[r2SCAN+rVV10] C6Te2F12 (P21/c): magnetic moment = 0.0 μB/atom
[HSE06] Cd2Si2AsP3 (C2, No. 5): theoretical minimum vertical gap between the valence and conduction bands = 1.92 eV, density = 4.26 g cm⁻³, energy above the convex hull of competing phases = 4 meV per atom
[r2SCAN] titanium monosulfide (P-6m2, No. 187): density = 4.47 g cm⁻³, energy above the convex hull of competing phases = -124 meV per atom, crystal binding energy relative to isolated atoms = 5.47 eV/atom, D(EF) = 0.15 per eV per atom; vs expt.: TiS (hexagonal, P63/mmc): density = 4.46 g/cm³ (theoretical density)
[r2SCAN] MnPt6Cu (Fm-3m, No. 225): magnetic moment = 0.0 μB/atom
[r2SCAN] AgSn2As3 (Cc, No. 9): shear modulus = 23 GPa, Young's modulus = 61 GPa
[r2SCAN+rVV10] Ag3ZnAl2 (Pmmn): ΔHf = 0.0 eV/atom
[r2SCAN] LiCu2Si(331) surface (Fm-3m, No. 225) (remark: perhaps lowered by a distortion): surface energy σ = 1.1 J/m²
[a search for surface states (r2SCAN+rVV10)] Ag3AsS4 (Pmn21): theoretical surface electronic gap from a semilocal exchange-correlation functional = 0.83 eV
[py-sc-fermi, on r2SCAN's energies with HSE06's band edges] Zn2OS (I-42d, No. 122): Fermi level position above the valence band edge at room temperature = 0.85 eV, log10 of the free hole concentration in cm⁻³ at room temperature = 5.3, log₁₀(incorporated acceptor concentration/cm⁻³) = 14.7
[r2SCAN] calcium lanthanum sulfide(100) surface (I-42d, No. 122) (remark: may be polar): surface energy σ = 1.0 J/m²
[r2SCAN] Tb2PdAg (P4/mmm, No. 123): ΔHf = -0.6 eV/atom
[r2SCAN+U] MgFe2Ti2Sn(PO4)6 (R3, No. 146): density = 3.34 g cm⁻³, energy above the convex hull of competing phases = 53 meV per atom
[r2SCAN+rVV10] PdZn15Sn16Sb16P16 (P1, No. 1): V/N = 26 Å³/atom
[r2SCANh] defect chalcopyrite cadmium gallium telluride: theoretical minimum vertical gap between the valence and conduction bands = 2.11 eV, theoretical SOC-corrected band gap = 1.81 eV, density = 5.53 g cm⁻³; vs expt.: density = 5.63 g/cm³ (thiogallate type, directly measured density)
[r2SCANh] ZnAlPS (R3m, No. 160): magnetic moment = 0.0 μB/atom
[r2SCAN] Cu4Ge (I4/m, No. 87): theoretical band-gap energy = 0.0 eV